wurtzite Al$_{0.67}$Sc$_{0.33}$N with Mg on 6.25% of the cation sites and compensating vacancies on 2.08% of the N sites (0 GPa, Al$_{29}$Sc$_{16}$Mg$_3$N$_{47}$ quasirandom supercell, single configuration) was studied in DFT (r2SCAN) (remark: the same calculation in r2SCAN+rVV10 missed its lab check), where its in-plane optical dielectric constant (perpendicular to c) equals 5.03 and its high-frequency dielectric constant parallel to the c axis equals 5.31.
Within harmonic transition-state theory on RPBE//rev-vdW-DF2, the reaction HBr* → Br* + H* on Si-terminated hexagonal MoSi2(10-11) (remark: the surface itself rearranges) is found to have a log10 of the reverse rate coefficient in s⁻¹ per surface site at 300 °C, for unit coverages of the reacting species of 0.9.